Simulation summary

1. clean tungsten (110) surface, tetrakis(tert-butoxo)hafnium adsorbed on a full inhibitor layer of butanethiol (bound by BuSH → C4H9S* + ½ H2; 6.1 per nm²), A = 1.48 nm² per cell: transition-state theory on optB88-vdW//r2SCAN+rVV10 (remark: not checked against measurements; with estimated vibrations) log10 of the rate constant of molecular desorption in s⁻¹ (150 °C) 11.2
2. bare Cu(111), bis(ethylcyclopentadienyl)ruthenium adsorbed on a full inhibitor layer of imidazole (bound by imidazole → C3H3N2* + ½ H2; 6.1 per nm²), less one molecule per cell,, 1.48 nm² cell: transition-state theory on rev-vdW-DF2//r2SCAN+rVV10 (remark: not checked against measurements; with estimated vibrations) log10 of the rate constant of molecular desorption in s⁻¹ (150 °C) 12.3